Crystal; System; Method; Remark; Result
HF2⁻ attack on a GeF3-OGe(OH)3 cluster representing GeO2 with Ge–O bond rupture in aqueous medium; 3 additional explicit water molecules, 1 M etchant, associative pathway, not the lowest path found; LC-ωPBE-D3(BJ)/SMD//B3LYP-D4; "this method missed its lab check; rough, as a constrained structure stands in for a saddle"; Δ‡G at 25 °C (greatest increase from the reactants or any preceding local minimum) 52.4 kJ mol⁻¹
the aqueous cleavage of the Si-O bond of Si(OSi(OH)3)(OH)2-OSi(OH)3 (a cluster model of SiO2) by water; 3 further explicit waters, in pure water, associative path; LC-ωPBE-D3(BJ)/SMD//B3LYP-D4; this method missed its lab check; "Δ‡G at 25 °C (greatest increase from the reactants or any preceding local minimum) 79.6 kJ mol⁻¹; log₁₀(k_TST/s⁻¹) per bond (pure H₂O, 25 °C) -1.2"
the aqueous cleavage of the Ge-Si bond of GeH(SiH3)F-SiH3 (a cluster model of SiGe) by water; 3 further explicit waters, in pure water, associative path; ωB97M-V/SMD//B3LYP-D4; "this method missed its lab check; ωB97M-V's barriers for Ge and SiGe are far above those from measured etch rates"; "Δ‡G at 25 °C (greatest increase from the reactants or any preceding local minimum) 163.7 kJ mol⁻¹; log₁₀(k_TST/s⁻¹) per bond (pure H₂O, 25 °C) -15.9"
HF-induced Si–Si bond scission in the silicon model cluster SiH2(OH)–SiH2SiH3 in the aqueous phase; 3 additional explicit water molecules, 1 M etchant, associative pathway, not the lowest path found; LC-ωPBE-D3(BJ)/SMD//B3LYP-D4; this method missed its lab check; Δ‡G at 25 °C (greatest increase from the reactants or any preceding local minimum) 100.3 kJ mol⁻¹